According to r2SCAN on PBEsol geometries, randomly placed Si atoms on W sites in WSi2 [I4/mmm] (3.2 per 100 lattice sites, or 10% of the W sites) has an approximate percentage of the projected density of states at E_F on W atoms of 66 % and an approximate percentage of the projected density of states at E_F on Si atoms of 34 %.
At the PBE0-D3(BJ)//ωB97X-D3(BJ) level, the gas-phase dissociative electron attachment e⁻ + In(MeCp)Me2 → In(MeCp)Me + CH3⁻ (remark: not checked against measurements) shows a 0 K thermochemical threshold energy of 2.50 eV.
According to RPBE, Br2 on clean Mo(110) (coverage 0.89 per nm², reacted: split into 2 × Br (on Mo), 1 Br-Br bond opened) has a shortest Br-Mo bond length between adsorbate and surface of 2.66 Å.
At the r2SCAN+rVV10 level, a single Rh adatom at an W-substituted B-type step of Rh(111), with every second edge atom replaced by W (remark: this method missed its lab check on barriers; the slab's magnetism may be an artefact; the added element's arrangement is assumed) shows an energy barrier for adatom hops across the upper terrace of 0.267 eV, an E_a for hopping along the step foot of 1.071 eV, a hopping barrier for interlayer transport down the step, measured from the upper-edge site of 0.297 eV, a step-edge (Ehrlich–Schwoebel) barrier for interlayer hopping, descent saddle minus terrace saddle of -0.576 eV, a descent saddle-point energy for the exchange mechanism, relative to the upper-edge adsorption site of 0.511 eV and an ES barrier for descent by exchange, E_saddle(step) − E_saddle(terrace) of -0.362 eV.
According to transition-state theory on r2SCAN-D4//PBE0-D3(BJ), the gas-phase reaction GaH2(NEtMe) → GaH3 + MeN=CHMe (remark: not checked against measurements; the saddle lies below the separated products) has a log10(k∞/s⁻¹) at 200 °C of -1.6, a log10(k∞/s⁻¹) at 300 °C of 1.0 and a log10(k∞/s⁻¹) at 400 °C of 2.8.
At the RPBE level, a supported Ru_4 cluster on bare NiAl(110) (most favorable adsorption geometry found, cluster unreacted with the surface) (remark: the same calculation in r2SCAN+rVV10 missed its lab check) shows a −E_form per atom of the adsorbed cluster, relative to isolated adatoms (positive = stable) of 0.74 eV, an energy required to detach a single atom from the cluster onto the bare surface as an isolated adatom of 1.78 eV, an E/atom above the bulk metal of 1.34 eV, an average binding energy per atom of the supported cluster, free-atom reference (positive = bound) of 4.64 eV and an energy cost of dividing into two surface-bound clusters with 2 and 2 atoms of 1.52 eV.
According to ωB97M-V//ωB97X-D3(BJ), the gas-phase dissociation CrO2Me2⁺ (rearranged) → Cr(O)Me2 + O⁺ (remark: not checked against measurements; unsure, as CCSD(T) disagrees; the double hybrid and the other functionals disagree) has an energy of dissociation at 0 K of 10.36 eV.
At the binary-encounter-Bethe (BEB) theory on Hartree-Fock orbitals with an ωB97M-V threshold level, gaseous CH2OH (name: hydroxymethyl radical) shows a maximum total electron-impact ionization cross section of 4.49 Å².